Computed values

| formula | case | theory | remark | ΔE_B(Hf 4f7/2) relative to the substrate line [eV] |
|---|---|---|---|---|
| bare monoclinic HfO2(-111) | surface Hf atom (bonded to 6 O, and to P of the adsorbate; 1.1 Å below the adsorbate-free surface's top heavy atom) beside intact adsorbed PH3, coverage 0.76 per nm² | HSE06 ΔSCF on r2SCAN+rVV10 geometries | its lab check passed, but had no case like this; less sure for a transition metal in a compound | 0.22 |